DFT results

| Crystal | Space group | System | Theory | Remark | Result |
|---|---|---|---|---|---|
| Hf2Pt2GaBi | I-42d, no. 122 | - | DFT (PBEsol) | - | effective mass of electrons 0.69 m_0 |
| IrPd3In4 | P4/mmm, no. 123 | - | HSE06 hybrid DFT | - | density of states within about 0.4 eV of the Fermi energy 0.236 states/eV per atom |
| TiMoC2 | R-3m | (10-10) surface, 4.4 Å film | DFT (PBEsol) | - | specific surface energy 3.77 J/m² |
| Sr2SiF8(0 0 1) surface | C2/m, no. 12 | 13.1 Å film | sX-LDA | - | E_vac − E_CBM 0.63 eV |
| BiSb5Se6Te3 | P1, no. 1 | neutral V_Se (site 6 of 6), 30-atom cell, from the pure elements | optPBE-vdW | doubtful: it includes the strain energy of another functional's geometry | defect formation energy 1.44 eV |
| CrGaB2O6 | R-3 | - | mBEEF | - | maximum spin magnetic moment on a single atom 2.941 μ_B |
| Cr3Si-type Nb3Pt | - | Pd_Nb, 1 in 24 | r2SCAN+SOC | - | ΔE_sub -0.06 eV |
| Mg3Y3PtPd2 | P-62m, no. 189 | - | r2SCAN meta-GGA | - | atomic volume 21.6 A^3/atom |